DFT results

Mg2AsCl [P3m1] was studied in MACE-MPA-0+D3(BJ) (machine-learned potential), where its formation energy equals -1.09 eV/atom.
ZrSi2C3 [P63mc] was studied in DFT-PBEsol, where its formation energy equals -0.04 eV/atom.
B2 RuV [Pm-3m] was studied in LAK, where its formation energy equals -0.32 eV/atom.
Within DFT-PBE, TmV4Co4Ni4 [I4/mmm] is found to have a formation energy of -0.10 eV/atom.
When CuI (F-43m) is measured, the formation enthalpy is -16.4 kcal/mol (298 K). Within PET-OMat-S (machine-learned potential), NaCl-type CuI (remark: doubtful: it includes the strain energy of another functional's geometry) is found to have a formation energy of -0.02 eV/atom.
Within rev-vdW-DF2, Ga2NP [P3m1] is found to have a formation energy of -0.24 eV/atom.
Within r2SCAN+D4, CuInBr4 [P2/m] is found to have a formation energy of -0.92 eV/atom.
CuNi [Pm-3m] was studied in PET-OMat-S (machine-learned potential), where its formation energy equals 0.08 eV/atom.
Within DFT-r2SCAN, Ga2CGe [P63/mmc] (remark: doubtful: it includes the strain energy of another functional's geometry) is found to have a formation energy of 0.53 eV/atom.
Within DFT-PBEsol, LuYAl2O6 [P3m1] is found to have a formation energy of -3.17 eV/atom.
Within DFT-PBEsol, C3Si5 [Amm2] is found to have a formation energy of 0.44 eV/atom.
Within MS2, NiPtTa2Si4 [Pm] (remark: doubtful: it includes the strain energy of another functional's geometry) is found to have a formation energy of -0.31 eV/atom.
Within SCAN, Ge15C [Amm2] (remark: doubtful: it includes the strain energy of another functional's geometry) is found to have a formation energy of 0.16 eV/atom.
Within DFT-PBE, PtCo2Fe3 [Cmmm] is found to have a formation energy of -0.06 eV/atom.
ScInN2 [C2/m] was studied in DFT-r2SCAN, where its formation energy equals -1.04 eV/atom.
Within DFT-PBE, Sr3AlNbO7 [I4mm] (remark: doubtful: it includes the strain energy of another functional's geometry) is found to have a formation energy of -2.99 eV/atom.
Within PET-OMAD-S (machine-learned potential), Pb2Ge2C [Cm] is found to have a formation energy of 0.59 eV/atom.
Within DFT-PBEsol, Sc2F3Cl3 [P-6m2] (remark: doubtful) is found to have a formation energy of -2.47 eV/atom.
Ni2RuIrZr2Si4 [C222] was studied in DFT-PBE, where its formation energy equals -0.82 eV/atom.
Within PBE+D3(BJ), SnGeP2 [R3m] is found to have a formation energy of 0.08 eV/atom.
Within PET-MAD-S 1.6 (machine-learned potential), Cd4PTe2Br [Pmm2] is found to have a formation energy of -0.53 eV/atom.
Within MACE-MPA-0 (machine-learned potential), Sb4SeTe5 [R-3m] (remark: doubtful: it includes the strain energy of another functional's geometry) is found to have a formation energy of -0.18 eV/atom.
Within DFT-PBE, rhombohedral double perovskite TaBiBa2O6 is found to have a formation energy of -2.64 eV/atom.
Nb4TiC2N3 [R3m] was studied in PET-MAD-S 1.6 (machine-learned potential), where its formation energy equals -1.11 eV/atom.